Simulation summary

* polar Pca2₁ HfO2 containing Al on 6.25% of cation sites together with compensating O-site vacancies on 1.56% of O sites, epitaxially strained to the (001) plane of the polar phase at +3% biaxial strain, in its own lowest-energy orientation, single Hf30Al2O63 SQS: PBEsol (remark: not checked against measurements) energy difference with respect to the film in the monoclinic phase 91.9 meV per formula unit
* polar orthorhombic (Pca21) ZrO2 with Si on 6.25% of the cation sites, epitaxially strained to the (001) plane of the polar phase at +1% biaxial strain, in its own lowest-energy orientation, single Zr30Si2O64 SQS: PBEsol (remark: not checked against measurements; the best-oriented polar phase is strongly distorted) energy difference with respect to the film in the monoclinic phase 43.8 meV per formula unit
* polar orthorhombic (Pca21) Hf0.5Zr0.5O2 with Si on 6.25% of the cation sites, epitaxially strained to the (001) plane of the polar phase at 0% biaxial strain, in its own lowest-energy orientation, single Hf15Zr15Si2O64 SQS: r²SCAN (remark: not checked against measurements; the monoclinic phase is strongly distorted) energy difference with respect to the film in the monoclinic phase 35.5 meV per formula unit
* HfO2 + 6.25 at.% Si (cation basis), orthorhombic Pbca, antipolar, epitaxially strained to the (111) plane of the polar phase at -3% biaxial strain, in its own lowest-energy orientation, single Hf30Si2O64 SQS: LDA (remark: not checked against measurements; the monoclinic phase is strongly distorted) energy difference with respect to the film in the monoclinic phase 32.1 meV per formula unit
* polar Pca2₁ Hf0.5Zr0.5O2 containing Ga on 6.25% of cation sites together with compensating O-site vacancies on 1.56% of O sites, epitaxially strained to the (001) plane of the polar phase at +3% biaxial strain, in its own lowest-energy orientation, single Hf15Zr15Ga2O63 SQS: r2SCAN+rVV10 (remark: not checked against measurements) energy difference with respect to the film in the monoclinic phase 70.0 meV per formula unit
* Gd:ZrO2 in the antipolar Pbca phase, 6.25 cation% Gd, with compensating V_O on 1.56% of O sites, epitaxially strained to the (111) plane of the polar phase at +3% biaxial strain, in its own lowest-energy orientation, single Zr30Gd2O63 SQS: LDA (remark: not checked against measurements) energy difference with respect to the film in the monoclinic phase 26.0 meV per formula unit
* Y:ZrO2 in the antipolar Pbca phase, 6.25 cation% Y, with compensating V_O on 1.56% of O sites, epitaxially strained to the (111) plane of the polar phase at +3% biaxial strain, in its own lowest-energy orientation, single Zr30Y2O63 SQS: HSE06 on r2SCAN+rVV10 geometries (remark: not checked against measurements) energy difference with respect to the film in the monoclinic phase 50.9 meV per formula unit
* ZrO2 + 6.25 at.% Ge (cation basis), orthorhombic Pbca, antipolar, epitaxially strained to the (111) plane of the polar phase at +3% biaxial strain, in its own lowest-energy orientation, single Zr30Ge2O64 SQS: r2SCAN+rVV10 (remark: not checked against measurements) energy difference with respect to the film in the monoclinic phase 82.7 meV per formula unit